a-InGaZnO4 (6.9 OH/nm²), reaction O-H* + Ru(EtCp)2 → O-Ru(EtCp)* + EtCpH (Ru(EtCp)2 = bis(ethylcyclopentadienyl)ruthenium), 1.16 nm² slab cell, gas phase at 10 Pa; transition-state theory on HSE06-D3(BJ)//r2SCAN+rVV10 (remark: r2SCAN+rVV10 missed its lab check on sticking probabilities; crowded by its periodic images; one patch of a glass that a learned potential made; the slab has a lower form); k_B T² d ln k/dT for the reaction from the adsorbed state at 250 °C 2.05 eV; log10 k_fwd (k_fwd in s⁻¹, adsorbed reactant) at 250 °C -7.4
Si (elemental silicon), point defect Ni(Si), charge -2, spin 1, about C3v symmetry, nucleus: Si with 4 Si at 2.36 Å, 5.9 Å from the atom with the most spin, mean of 6 alike; HSE06 (remark: the isotropic part lacks core polarization); weakest principal silicon-29 hyperfine coupling -10.7 MHz; ²⁹Si A-tensor principal component of second-largest magnitude -10.9 MHz; ²⁹Si HF tensor principal value A_ii (largest in magnitude) -14.9 MHz